[r2SCAN+rVV10] La2O3 (0001) facet (hexagonal phase, hydroxylated with OH, rearranged) after an areal HCl uptake of 6.7 nm⁻², 1.20 nm² cell (remark: a rebuilt layer, which a real surface needn't reach; from a provisional projection): mean ICOHP of the intact back bonds to La before the modification (surface O bonded to 1 H of the added atoms) = -3.15 eV